Computed values

ScRhPtAu (space group Pmmm, No. 47) by DFT (r2SCAN) => lowest optical phonon frequency at Γ (imaginary shown as negative) 92.58 cm-1
Fr₂ZnF₄ (space group I4/mmm, No. 139) by PET-MAD-S 1.6 (machine-learned potential) => lowest optical phonon frequency at Γ (imaginary shown as negative) 52.47 cm-1
BaSrNb₂O₆ (space group Fm3̄m, No. 225) by hybrid DFT (HSE06) => lowest optical phonon frequency at Γ (imaginary shown as negative) 91.15 cm-1
Sc₄CS₃ (space group Cmmm, No. 65) by hybrid DFT (HSE06) => lowest optical phonon frequency at Γ (imaginary shown as negative) 165.9 cm-1
BaMgAu₂In₂ (space group P3̄m1, No. 164) by DFT (LDA) => lowest optical phonon frequency at Γ (imaginary shown as negative) 39.71 cm-1
CuAu-ordered CuAlSe2 (space group P-4m2) by PET-MAD-S 1.6+D3(BJ) (machine-learned potential) => lowest optical phonon frequency at Γ (imaginary shown as negative) 72.63 cm-1
ordered Sr₀.₅Ca₀.₅O (space group P4/mmm, No. 123), under 8 GPa by DFT-PBEsol => lowest optical phonon frequency at Γ (imaginary shown as negative) 150.4 cm-1, isotropic average of the lattice thermal conductivity tensor at 300 K 13.54 W/m·K, in-plane (⊥ c) lattice thermal conductivity at 300 K 14.16 W/m·K, c-axis κ_lat at 300 K 12.30 W/m·K, average lattice thermal conductivity of the isotopically pure crystal at 300 K 13.70 W/m·K
Ti6InGe (space group P-6m2) by MACE-MPA-0 (machine-learned potential) => lowest optical phonon frequency at Γ (imaginary shown as negative) 97.38 cm-1
B2 IrAl (space group Pm3̄m, No. 221), under biaxial strain of +2.25% in the (110) plane by WC => lowest optical phonon frequency at Γ (imaginary shown as negative) 236.7 cm-1
Mg2Sn2GeO8 (space group C2) by DFT (r2SCAN) => lowest optical phonon frequency at Γ (imaginary shown as negative) 136.8 cm-1, relative permittivity εr (electronic contribution, averaged over directions) 3.407, n∞ (orientational average) 1.846
AgTaO₃ (space group C2/m, No. 12), +1.6% biaxial (010) strain at constant perpendicular cell length by DFT (r2SCAN) => lowest optical phonon frequency at Γ (imaginary shown as negative) 38.91 cm-1, relative permittivity εr (electronic contribution, averaged over directions) 4.627, n∞ (orientational average) 2.151
HfSe₃ (space group P2₁/m, No. 11) by r2SCAN+D3(BJ) => lowest optical phonon frequency at Γ (imaginary shown as negative) 49.41 cm-1
fluorite-type PtIn₂, +1.5% shear deformation between [110] and [001] by DFT (r2SCAN) => lowest optical phonon frequency at Γ (imaginary shown as negative) 134.4 cm-1
Ti₄Cr (space group I4/m, No. 87), +3% biaxial (001) strain at constant perpendicular cell length by DFT (r2SCAN) => lowest optical phonon frequency at Γ (imaginary shown as negative) 74.21 cm-1
Mg₃BN₃ (space group P6₃/mmc, No. 194), +1.5% biaxial (0001) strain at constant perpendicular cell length by DFT-PBEsol => lowest optical phonon frequency at Γ (imaginary shown as negative) 50.75 cm-1
ordered Mg₀.₇₅Zn₀.₂₅S (space group R3̄m, No. 166) by DFT (r2SCAN) => lowest optical phonon frequency at Γ (imaginary shown as negative) 78.89 cm-1, relative permittivity εr (electronic contribution, averaged over directions) 5.563, n∞ (orientational average) 2.359, signed birefringence (nε − nω) -0.033